First-principles data

| formula | symmetry | method | result |
|---|---|---|---|
| tetragonal Al5 Ca1 Ni1 | P4/mmm, no. 123 | DFT (r2SCAN) | nearest neighbours (Ni–Al) 2.48 Å; nearest neighbours (Al–Al) 2.63 Å; nearest neighbours (Ca–Al) 2.97 Å |
| triclinic Cr1 O5 P1 | P-1, no. 2 | r2SCAN+U | nearest neighbours (P–O) 1.52 Å; nearest neighbours (Cr–O) 1.54 Å |
| orthorhombic Cu1 Se3 Sr1 Y1 | Cmcm, no. 63 | DFT (r2SCAN) | nearest neighbours (Cu–Se) 2.44 Å; nearest neighbours (Y–Se) 2.86 Å; nearest neighbours (Sr–Se) 3.11 Å |
| V3Cr2Ni | P4/mmm | DFT (r2SCAN) | nearest neighbours (V–Cr) 2.52 Å; nearest neighbours (V–Ni) 2.53 Å |
| monoclinic Fe1 O4 Rh1 | P2₁/c, no. 14 | r2SCAN+U | nearest neighbours (Rh–O) 1.92 Å; nearest neighbours (Fe–O) 1.93 Å |
| triclinic Nb2 Ta5 Ti5 | P-1, no. 2 | DFT (r2SCAN) | nearest neighbours (Ta–Nb) 2.76 Å; nearest neighbours (Ti–Nb) 2.82 Å |
| monoclinic C1 S5 Y6 | C2/m, no. 12 | DFT (r2SCAN) | nearest neighbours (Y–C) 2.52 Å; nearest neighbours (Y–S) 2.74 Å |
| orthorhombic Cr2 Mo2 Ti1 | Cmcm, no. 63 | DFT (r2SCAN) | nearest neighbours (Mo–Cr) 2.58 Å; nearest neighbours (Ti–Cr) 2.62 Å |
| monoclinic Au8 In3 Sr3 | C2/m, no. 12 | DFT (r2SCAN) | nearest neighbours (Au–In) 2.70 Å; nearest neighbours (Au–Au) 2.77 Å; nearest neighbours (Sr–Au) 3.16 Å |
| monoclinic Cr5Te8 | C2/m | r2SCAN+rVV10 | nearest neighbours (Cr–Te) 2.67 Å |
| orthorhombic Ge1 Ho1 Ru1 | Pnma, no. 62 | DFT (r2SCAN) | nearest neighbours (Ru–Ge) 2.51 Å; nearest neighbours (Ho–Ru) 2.91 Å |
| orthorhombic Co1 Cu2 Sc5 | Pbam, no. 55 | DFT (r2SCAN) | nearest neighbours (Sc–Co) 2.42 Å; nearest neighbours (Sc–Cu) 2.67 Å |
| orthorhombic Ca7 N6 Ru1 | Pbcn, no. 60 | DFT (r2SCAN) | nearest neighbours (Ru–N) 1.91 Å; nearest neighbours (Ca–N) 2.30 Å |
| orthorhombic Cr1 Er2 S4 | Pca2₁, no. 29 | DFT (r2SCAN) | nearest neighbours (Cr–S) 2.43 Å; nearest neighbours (Er–S) 2.64 Å |
| tetragonal As2 Cs2 Sr1 Yb1 | P-4m2, no. 115 | r2SCAN+rVV10 | nearest neighbours (Sr–As) 3.03 Å; nearest neighbours (Yb–As) 3.03 Å; nearest neighbours (Cs–As) 3.64 Å |
| Pd5Pt6Bi | Immm | DFT (r2SCAN) | nearest neighbours (Pd–Pt) 2.74 Å; nearest neighbours (Pt–Pt) 2.75 Å; nearest neighbours (Pd–Bi) 2.78 Å |